Formula, Symmetry, System, Method, DOS within ~0.4 eV of E_F [states/eV per atom]
Ir₃Ru₃V₂, P-6m2, -, HSE06, 0.771
La2CuO4, Cmce, "N substituting for O (6-fold site), 1 in 16", PBEsol, 0.222